Computed values

Crystal  Space group  Method  Energy separation between the two highest valence bands [eV]
TlSc3(BO3)4  R32  r2SCAN meta-GGA  0.14